Calculated properties

OH-terminated α-quartz SiO2(0001) with 9.7 geminal OH groups per nm², ordered monolayer of the aminosilane C8H21NSi (O-H* + R-SiMe2(NMe2) → O-SiMe2R* + HNMe2, R = butyl), areal density 2.44 nm⁻², 2-molecule supercell | optB88-vdW on rev-vdW-DF2 geometries (remark: this kind of calculation missed its lab check; such changes were mostly too negative) | vacuum level shift ΔE_vac on coating, excluding band bending -0.97 eV
bare m-HfO2(001) surface, ordered monolayer of the carboxylic acid C11H5F17O2 (R-COOH → RCOO* + H*, R = 1H,1H,2H,2H-perfluorodecyl, H* on a surface anion), areal density 1.9 nm⁻², 1-molecule supercell | r2SCAN+rVV10 on rev-vdW-DF2 geometries (remark: this kind of calculation missed its lab check; such changes were mostly too negative; includes a rearrangement of the surface) | vacuum level shift ΔE_vac on coating, excluding band bending -0.24 eV